| crystal | symmetry | case | method | result |
|---|---|---|---|---|
| α-CdSO4 | - | 2 GPa | PET-OMAD-S (machine-learned potential) | Hill shear modulus 28.87 GPa; Young's modulus (Voigt–Reuss–Hill average) 77.07 GPa; νH 0.335; longitudinal sound velocity vl (polycrystalline) 4.902 km/s; aggregate shear-wave velocity VS 2.442 km/s; Debye temperature from elastic constants 357.1 K |
| Cd2SrN2 | No. 164 | - | SevenNet-0 (machine-learned potential) | Hill shear modulus 35.59 GPa; Young's modulus (Voigt–Reuss–Hill average) 92.05 GPa; elastic stiffness c11 123.7 GPa; elastic stiffness c12 48.59 GPa; elastic stiffness c13 54.91 GPa; elastic stiffness c33 104.6 GPa |
| ordered Ti1.5Zr1.5Au | No. 155 | - | PET-MAD-S 1.6 (machine-learned potential) | Hill shear modulus 55.36 GPa; Young's modulus (Voigt–Reuss–Hill average) 143.8 GPa; elastic stiffness c11 190.8 GPa; elastic stiffness c12 80.74 GPa; elastic stiffness c13 86.98 GPa; elastic stiffness c33 182.6 GPa |
| AgBa2As | No. 166 | - | PBEsol | Hill shear modulus 11.75 GPa; Young's modulus (Voigt–Reuss–Hill average) 30.08 GPa; elastic stiffness c11 43.24 GPa; elastic stiffness c12 14.08 GPa; elastic stiffness c13 17.68 GPa |
| Co3KCs2Se6 | No. 12 | - | PBEsol | Hill shear modulus 32.99 GPa; Young's modulus (Voigt–Reuss–Hill average) 83.37 GPa; ω_max(Γ) of the simulation cell 267.9 cm-1; mixing enthalpy with respect to R-3m KCoSe2 and R-3m CsCoSe2 6.922 meV/atom; νH 0.264; longitudinal sound velocity vl (polycrystalline) 4.141 km/s |
| AuRbCsCl | No. 216 | - | PET-MAD-S 1.6+D3(BJ) (machine-learned potential) | Hill shear modulus 9.13 GPa; Young's modulus (Voigt–Reuss–Hill average) 22.54 GPa; elastic stiffness c11 30.63 GPa; elastic stiffness c12 5.94 GPa; elastic stiffness c44 7.45 GPa; νH 0.235 |
| Co4TiGe3 | No. 139 | - | PET-OMat-S (machine-learned potential) | Hill shear modulus 38.88 GPa; Young's modulus (Voigt–Reuss–Hill average) 107.8 GPa; elastic stiffness c11 225.9 GPa; elastic stiffness c12 101.4 GPa; elastic stiffness c13 145.1 GPa; elastic stiffness c33 186.3 GPa |
| Ag2CdSnSe2Te2 | Fmm2 | - | PBEsol | Hill shear modulus 13.24 GPa; Young's modulus (Voigt–Reuss–Hill average) 36.40 GPa; νH 0.374; longitudinal sound velocity vl (polycrystalline) 3.323 km/s; aggregate shear-wave velocity VS 1.490 km/s; Debye temperature from elastic constants 161.2 K |